{"compound": "O3≡Si• dangling bond near the SiO2/Si0.5Ge0.5(001) interface, with the Si0.5Ge0.5 pseudomorphically strained to Si", "system": "3.6 Å into the amorphous SiO2 from interface 2, total charge 0, reaction: Si-H + HCl → Si-Cl + H2", "method": "HISS + transition-state theory with a kT/h prefactor", "remark": "one path at one site in one model; not checked against measurements", "common logarithm of the forward rate coefficient in s⁻¹, with zero-point correction, at 125 °C": -9.5, "common logarithm of the forward rate coefficient in s⁻¹, with zero-point correction, at 400 °C": -0.1}
{"compound": "near-interface O vacancy in interface model 3 of SiO2 on Si(001)", "system": "2.0 Å into the amorphous SiO2 from interface 1, total charge +1, reaction: among the atoms of Si-H-Si, a step that breaks Si-H and forms Si-Si and O-H", "method": "HSE06 + transition-state theory with a kT/h prefactor", "remark": "one path at one site in one model; a more direct path may be much lower; not checked against measurements", "common logarithm of the forward rate coefficient in s⁻¹, with zero-point correction, at 125 °C": -20.6, "common logarithm of the forward rate coefficient in s⁻¹, with zero-point correction, at 400 °C": -6.7}
{"compound": "regular Si-N bond near the interface of nitrided SiO2 on Si0.75Ge0.25(110) strained to Si", "system": "0.2 Å into the amorphous SiO2 from interface 1, total charge 0, reaction: Si-N + H2 → Si-H + H-N", "method": "r2SCAN + transition-state theory with a kT/h prefactor", "remark": "one path at one site in one model; may include a change elsewhere in the stack; not checked against measurements", "common logarithm of the forward rate coefficient in s⁻¹, with zero-point correction, at 125 °C": 0.4, "common logarithm of the forward rate coefficient in s⁻¹, with zero-point correction, at 400 °C": 5.7, "log10 k_−1 (k_−1 in s⁻¹, reverse step, ZPE-corrected) at 125 °C": -9.0, "log10 k_−1 (k_−1 in s⁻¹, reverse step, ZPE-corrected) at 400 °C": 0.2}
{"compound": "normal Hf-O bond near the interface of (001) monoclinic HfO2 on amorphous SiO2", "system": "0.1 Å into the monoclinic HfO2 from interface 2, total charge 0, reaction: among the atoms of Hf-O + H2, a step that breaks Si-O and H-H and forms Si-H, Si-O and O-H", "method": "HSE06 + transition-state theory with a kT/h prefactor", "remark": "one path at one site in one model; a more direct path may be much lower; not checked against measurements", "common logarithm of the forward rate coefficient in s⁻¹, with zero-point correction, at 125 °C": -16.2, "common logarithm of the forward rate coefficient in s⁻¹, with zero-point correction, at 400 °C": -4.1, "log10 k_−1 (k_−1 in s⁻¹, reverse step, ZPE-corrected) at 125 °C": 2.9, "log10 k_−1 (k_−1 in s⁻¹, reverse step, ZPE-corrected) at 400 °C": 7.2}
{"compound": "a regular Si-O bond near the interface of SiO2 on 4H-SiC(11-20)", "system": "0.2 Å into the 4H-SiC from interface 1, total charge 0, reaction: Si-O + H2O → Si-OH + H-O", "method": "HSE06 + transition-state theory with a kT/h prefactor", "remark": "one path at one site in one model; may include a change elsewhere in the stack; not checked against measurements", "common logarithm of the forward rate coefficient in s⁻¹, with zero-point correction, at 125 °C": -29.6, "common logarithm of the forward rate coefficient in s⁻¹, with zero-point correction, at 400 °C": -12.0}
{"compound": "pristine Ga-O bond near the interface of non-crystalline SiO2 on β-Ga2O3(-201)", "system": "0.0 Å into the β-Ga2O3 from interface 1, total charge 0, reaction: Ga-O + HCl → Ga-Cl + H-O", "method": "RPBE + transition-state theory with a kT/h prefactor", "remark": "one path at one site in one model; the bonds that change differ from those named; not checked against measurements", "common logarithm of the forward rate coefficient in s⁻¹, with zero-point correction, at 125 °C": -4.3, "common logarithm of the forward rate coefficient in s⁻¹, with zero-point correction, at 400 °C": 3.0, "log10 k_−1 (k_−1 in s⁻¹, reverse step, ZPE-corrected) at 125 °C": -5.7, "log10 k_−1 (k_−1 in s⁻¹, reverse step, ZPE-corrected) at 400 °C": 2.2}
{"compound": "an O vacancy near the interface of Al2O3 on Al0.25Ga0.75N(0001)", "system": "1.1 Å into the amorphous Al2O3 from interface 1, the Ga face, (0001), of Al0.25Ga0.75N against Al2O3, total charge 0, reaction: the O vacancy + H2 → 2 H on its cations", "method": "HSE06 + transition-state theory with a kT/h prefactor", "remark": "one path at one site in one model; not checked against measurements", "common logarithm of the forward rate coefficient in s⁻¹, with zero-point correction, at 125 °C": 10.4, "common logarithm of the forward rate coefficient in s⁻¹, with zero-point correction, at 400 °C": 11.6, "log10 k_−1 (k_−1 in s⁻¹, reverse step, ZPE-corrected) at 125 °C": -14.3, "log10 k_−1 (k_−1 in s⁻¹, reverse step, ZPE-corrected) at 400 °C": -2.9}
{"compound": "•Si≡Si3 defect near the HfO2/Si(001) interface", "system": "0.7 Å into the Si from interface 2, the lower (001) face of Si against HfO2, total charge 0, reaction: Si-H + NH3 → Si-NH2 + H2", "method": "RPBE + transition-state theory with a kT/h prefactor", "remark": "one path at one site in one model; an end point may not be fully relaxed; more than one step, with one saddle converged; not checked against measurements", "common logarithm of the forward rate coefficient in s⁻¹, with zero-point correction, at 125 °C": 0.4, "common logarithm of the forward rate coefficient in s⁻¹, with zero-point correction, at 400 °C": 5.7}
{"compound": "N DB with two Si back bonds and one Ga back bond near the Si3N4/Al0.25Ga0.75N interfaces on the polar faces", "system": "1.4 Å into the amorphous Si3N4 from interface 1, the metal face, (0001), of Al0.25Ga0.75N against Si3N4, total charge 0, reaction: N-H → bare N + H on a nearby anion", "method": "HSE06 + transition-state theory with a kT/h prefactor", "remark": "one path at one site in one model; a route with other bond changes is lower; not checked against measurements", "common logarithm of the forward rate coefficient in s⁻¹, with zero-point correction, at 125 °C": -1.9, "common logarithm of the forward rate coefficient in s⁻¹, with zero-point correction, at 400 °C": 4.4, "log10 k_−1 (k_−1 in s⁻¹, reverse step, ZPE-corrected) at 125 °C": 10.3, "log10 k_−1 (k_−1 in s⁻¹, reverse step, ZPE-corrected) at 400 °C": 11.6}